First-principles data

Task: estimate the PBEsol result for rhombohedral Zr2CO (space group No. 160).
Answer: density of states N(E) averaged over approximately EF ± 0.2 eV 0.165 states/eV per atom, average Fermi velocity 4.249 10⁵ m/s, G_Hill 120.4 GPa, E_VRH 303.6 GPa, elastic stiffness c11 406.8 GPa and elastic stiffness c12 100.6 GPa

Q: What does PBEsol give for cubic ZnRu2Mo (space group No. 225) (10 GPa)?
A: The density of states N(E) averaged over approximately EF ± 0.2 eV is 0.246 states/eV per atom and the average Fermi velocity is 5.003 10⁵ m/s.

Task: estimate the HSE06 result for tetragonal Pt2RhSc (space group No. 123) (uniaxial strain ε = +1% along [100]).
Answer: density of states N(E) averaged over approximately EF ± 0.2 eV 0.605 states/eV per atom, average Fermi velocity 5.585 10⁵ m/s, strain energy Es 1.088 meV/atom and axial stress under uniaxial loading (tensile positive) 2.275 GPa

Q: What does LAK give for tetragonal PbAg2MgSe4 (space group No. 121)?
A: The density of states N(E) averaged over approximately EF ± 0.2 eV is 0.077 states/eV per atom.

Q: What does r²SCAN give for tetragonal IrRu2Si3 (space group No. 123)?
A: The density of states N(E) averaged over approximately EF ± 0.2 eV is 0.490 states/eV per atom, the intraband plasma frequency ωp (isotropic average) is 5.439 eV, the unscreened plasma energy in the basal plane is 5.547 eV, the Drude plasma energy ħω_p along the c axis is 5.217 eV, the bulk resistivity × MFP, directional mean is 11.98 10⁻¹⁶ Ω m² and the ρλ perpendicular to the c-axis is 10.71 10⁻¹⁶ Ω m².

Task: estimate the LDA result for rhombohedral Au2PdLa (space group No. 160).
Answer: density of states N(E) averaged over approximately EF ± 0.2 eV 0.429 states/eV per atom and average Fermi velocity 5.070 10⁵ m/s

Q: What does SCAN give for orthorhombic Al2GaAs3 (space group No. 71)?
A: The density of states N(E) averaged over approximately EF ± 0.2 eV is 0.455 states/eV per atom.

Q: What does PBEsol give for cubic Sc4As3Se (space group No. 221)?
A: The density of states N(E) averaged over approximately EF ± 0.2 eV is 0.228 states/eV per atom, the G_Hill is 60.13 GPa, the E_VRH is 148.7 GPa, the elastic stiffness c11 is 216.5 GPa, the elastic stiffness c12 is 32.79 GPa and the elastic stiffness c44 is 44.99 GPa.

Q: What does HSE03 give for cubic SnCuAuMg (space group No. 216)?
A: The density of states N(E) averaged over approximately EF ± 0.2 eV is 0.258 states/eV per atom and the average Fermi velocity is 10.01 10⁵ m/s.

Task: estimate the r²SCAN result for rhombohedral Bi2YLa (space group No. 166).
Answer: density of states N(E) averaged over approximately EF ± 0.2 eV 0.105 states/eV per atom

Q: What does optB86b-vdW give for hexagonal Ga2Ag3Sr (space group No. 191)?
A: The density of states N(E) averaged over approximately EF ± 0.2 eV is 0.486 states/eV per atom.

Task: estimate the r²SCAN result for rhombohedral PdMg3Ca2 (space group No. 166) (remark: doubtful).
Answer: density of states N(E) averaged over approximately EF ± 0.2 eV 0.522 states/eV per atom

Q: What does r²SCAN give for orthorhombic In2Ga3AsBi4 (space group No. 44)?
A: The density of states N(E) averaged over approximately EF ± 0.2 eV is 0.074 states/eV per atom.

Q: What does LDA give for YRh2Sn (space group I4/mmm) (+1.5% shear strain between [110] and [001])?
A: The density of states N(E) averaged over approximately EF ± 0.2 eV is 0.435 states/eV per atom and the average Fermi velocity is 4.990 10⁵ m/s.

Task: estimate the r²SCAN result for tetragonal Hf2Ge (space group No. 140) ([001], [110] shear strain component = +3%).
Answer: density of states N(E) averaged over approximately EF ± 0.2 eV 0.327 states/eV per atom, strain energy Es 6.410 meV/atom and tangential stress 3.576 GPa

Q: What does HSE12s give for cubic Sc4Sb3Se (space group No. 221)?
A: The density of states N(E) averaged over approximately EF ± 0.2 eV is 0.238 states/eV per atom.

Q: What does PBEsol give for trigonal Rh2Ru (space group No. 164)?
A: The density of states N(E) averaged over approximately EF ± 0.2 eV is 1.067 states/eV per atom, the average Fermi velocity is 5.460 10⁵ m/s, the intraband plasma frequency ωp (isotropic average) is 8.819 eV, the unscreened plasma energy in the basal plane is 9.374 eV, the Drude plasma energy ħω_p along the c axis is 7.587 eV and the bulk resistivity × MFP, directional mean is 4.198 10⁻¹⁶ Ω m².

Q: What does PBEsol+D3 give for orthorhombic Ga2InAgLa (space group No. 44)?
A: The density of states N(E) averaged over approximately EF ± 0.2 eV is 0.266 states/eV per atom.

Q: What does AM05 give for trigonal SnTe2 (space group No. 164)?
A: The density of states N(E) averaged over approximately EF ± 0.2 eV is 0.575 states/eV per atom.

Task: estimate the GAM result for TiTaCu (space group P4/nmm).
Answer: density of states N(E) averaged over approximately EF ± 0.2 eV 1.026 states/eV per atom

Q: What does LDA give for Al2TaC3 (space group P-3m1)?
A: The density of states N(E) averaged over approximately EF ± 0.2 eV is 0.305 states/eV per atom.

Task: estimate the PBEsol result for hexagonal Ga5Si (space group No. 189) (same cell size and shape as Al5Si).
Answer: density of states N(E) averaged over approximately EF ± 0.2 eV 0.394 states/eV per atom, intraband plasma frequency ωp (isotropic average) 13.26 eV, unscreened plasma energy in the basal plane 13.34 eV, Drude plasma energy ħω_p along the c axis 13.10 eV, bulk resistivity × MFP, directional mean 4.660 10⁻¹⁶ Ω m² and ρλ perpendicular to the c-axis 4.625 10⁻¹⁶ Ω m²

Q: What does vdW-DF3-opt2 give for rhombohedral Ta2CSe2 (space group No. 166)?
A: The density of states N(E) averaged over approximately EF ± 0.2 eV is 0.190 states/eV per atom.

Task: estimate the r²SCAN result for tetragonal Au2V3 (space group No. 139) (same cell size and shape as Ta3Au2) (remark: doubtful).
Answer: density of states N(E) averaged over approximately EF ± 0.2 eV 0.740 states/eV per atom, DOS spin polarization near EF 31.92 % and highest spin moment of any atom 1.989 μ_B

Task: estimate the v2-sregTM result for orthorhombic Ga3ZnSi4 (space group No. 44).
Answer: density of states N(E) averaged over approximately EF ± 0.2 eV 0.390 states/eV per atom

Task: estimate the HSE12s result for cubic Al3Ti (+1% [110] uniaxial strain, lateral dimensions fixed).
Answer: density of states N(E) averaged over approximately EF ± 0.2 eV 0.501 states/eV per atom, average Fermi velocity 5.806 10⁵ m/s, strain energy Es 0.986 meV/atom and axial stress under uniaxial loading (tensile positive) 2.082 GPa

Task: estimate the HSEsol result for SrCa2Ag (space group P4mm).
Answer: density of states N(E) averaged over approximately EF ± 0.2 eV 0.824 states/eV per atom and average Fermi velocity 3.957 10⁵ m/s

Task: estimate the PBEsol+SOC result for rhombohedral CuPdSr2 (space group No. 160).
Answer: density of states N(E) averaged over approximately EF ± 0.2 eV 0.653 states/eV per atom

Q: What does LAK give for tetragonal Rh2SrB2N (space group No. 139) (2.5 GPa)?
A: The density of states N(E) averaged over approximately EF ± 0.2 eV is 0.224 states/eV per atom.

Q: What does r²SCAN give for orthorhombic ordered BaHf0.5Ti0.5RhAs2 (space group No. 21) (same cell size and shape as Ba2HfTiRh2P4)?
A: The density of states N(E) averaged over approximately EF ± 0.2 eV is 0.393 states/eV per atom.

Q: What does r²SCAN give for cubic Ni4ScSb (space group No. 216) (remark: doubtful: the average over energy may be far from the value at the Fermi level itself, and can even change the other way)?
A: The density of states N(E) averaged over approximately EF ± 0.2 eV is 0.945 states/eV per atom.

Task: estimate the HSE06 result for WPtCu (space group P4/nmm) (-2% biaxial strain in the (110) plane).
Answer: density of states N(E) averaged over approximately EF ± 0.2 eV 0.326 states/eV per atom, strain energy Es 10.36 meV/atom and average in-plane stress (tensile positive) -5.917 GPa